First-principles data

Task: estimate the r2SCAN result for Sr(Ca)^× in intermetallic SrCa2Ir (Cmcm, #63) (periodic cell with 24 atoms).
Answer: density of electronic states g(E) within roughly 0.4 eV on either side of the Fermi level 0.504 states/eV per atom

Task: estimate the r2SCAN result for the intermetallic RhPd5(010) surface (Cmmm, #65) (thickness t = 17.4 Å).
Answer: calculated VBM–CBM gap 0.0 eV

Task: estimate the HISS result for Rh(V) in D022 VAl3 (1-in-9 replacement).
Answer: density of electronic states g(E) within roughly 0.4 eV on either side of the Fermi level 0.129 states/eV per atom

Task: estimate the r2SCAN result for the (010) surface of LaScC (lanthanum scandium carbide) (Pmmn, #59) (thickness t = 13.7 Å).
Answer: work function 2.6 eV

Q: What does HSE06 give for CsK3NiO4 (Cm)?
A: The Cs–neighbour distance averaged over the 4 closest atoms is 2.867 Å and the K–neighbour distance averaged over the 4 closest atoms is 2.745 Å.

Q: What does HSE06 give for a neutral P vacancy (site 4 of 4) in In2GaP2As (Pm) (24-atom cell)?
A: The calculated largest spacing between adjacent energy levels near the Fermi level is 0.472 eV and the calculated energy gap between occupied and unoccupied states is 0.000 eV.

Q: What does MACE-MPA-0 (machine-learned potential) give for Zr6C3O2 (C2/m, #12)?
A: The arithmetic mean of the Voigt and Reuss shear moduli is 99.93 GPa, the E_VRH is 253.2 GPa, the Poisson's ratio (Voigt–Reuss–Hill average) is 0.267, the vL (polycrystal) is 6.860 km/s, the transverse elastic wave velocity in the polycrystal is 3.870 km/s and the θD from elastic constants is 532.8 K.

Task: estimate the vdW-DF-cx result for a (10-10) film of intermetallic AuGa (thickness ≈ 10 Å).
Answer: density of electronic states g(E) within roughly 0.2 eV on either side of the Fermi level 0.423 states/eV per atom

Task: estimate the PBEsol result for the (10-10) surface of KCoCl3 (potassium cobalt chloride) (P6_3/mmc, #194) (thickness t = 5.9 Å).
Answer: total magnetic moment per atom 0.6 μB/atom

Task: estimate the PET-OMAD-S (machine-learned potential) result for intermetallic Sc2CuAg3Al6 (P-6m2, #187) (remark: doubtful: the cell and its end members may not have kept one structure).
Answer: ΔE_mix vs. P6/mmm ScCu2Al3 and P6/mmm ScAg2Al3 7.201 meV/atom

Q: What does WC give for Ge(Te) in TeO3 (R-3c, #167) (1-in-8 replacement)?
A: The net μ_spin per cell is 2 μB and the maximum spin magnetic moment on a single atom is 0.212 μB.

Q: What does HSEsol give for Cd(Ga) in intermetallic SrCuGa2Al (I-4m2, #119) (1-in-10 replacement)?
A: The density of electronic states g(E) within roughly 0.4 eV on either side of the Fermi level is 0.295 states/eV per atom.